{"compound": "In2AlGaO6", "space_group": "R3", "system": "-3% biaxial strain in the (0001) plane", "method": "GLLB-SC", "CBM effective mass [mₑ]": 0.30}
{"compound": "Li4Au2GePb", "space_group": "R3m", "method": "PET-OMAD-S (machine-learned potential)", "elastic modulus C44 [GPa]": 20.24}
{"compound": "TiWO₅", "space_group": "Pmn2₁, #31", "method": "PBEsol", "distance from tungsten to the furthest atom in its first coordination sphere [Å]": 2.096}
{"compound": "Sr₂HfTiO₆", "space_group": "Amm2, #38", "method": "GLLB-SC", "remark": "doubtful", "directional harmonic mean hole mass ⟨1/m_h*⟩⁻¹ [mₑ]": 1.689}
{"compound": "TlBiS₂", "space_group": "R-3m, #166", "method": "r2SCAN", "melting temperature T_m [K]": 1019, "lab value": "melting point = 740 °C"}
{"compound": "Ni3Cu2Al5", "space_group": "P4/mmm", "system": "+1.5% uniaxial strain along [110]", "method": "PBE", "remark": "doubtful: the k-mesh, or the interpolation on it, may be too coarse", "near-Fermi-level density of states (DOS, window half-width ≈ 0.2 eV) [states/eV per atom]": 0.273}
{"compound": "SiC", "space_group": "C2/m", "method": "r2SCAN", "ρ [g/cm^3]": 3.076, "mean nearest-neighbor separation [Å]": 1.760, "cell length a [Å]": 10.14, "length of lattice vector b [Å]": 3.095, "unit-cell parameter c [Å]": 5.589, "interaxial angle β in the conventional cell [deg]": 99.28, "lab value": "SiC (phase not stated): density = 3.2 g/cm³ (fibre)"}
{"compound": "TiTaNbCo₉", "space_group": "P4mm, #99", "method": "PET-OMat-S (machine-learned potential)", "volume [Å³ per atom]": 11.8}